How well do first-principles methods describe wurtzite MgSe (P63mc)?

Lattice constant a
- calculated, DFT (r2SCAN): 4.216 Å
- calculated, hybrid DFT (HSE06): 4.223 Å
- calculated, DFT-PBE: 4.255 Å
- calculated, DFT-PBEsol: 4.22 Å
- experiment: 4.145 Å (hexagonal)

Lattice constant c
- calculated, DFT-PBE: 6.862 Å
- calculated, DFT (r2SCAN): 6.806 Å
- calculated, DFT-PBEsol: 6.782 Å
- calculated, hybrid DFT (HSE06): 6.806 Å
- experiment: 6.723 Å (hexagonal)